Simulation summary

monoclinic FeIr$_{5}$(010) surface (Cm), slab thickness = 4.1 Å by r2SCAN => work function φ 4.9 eV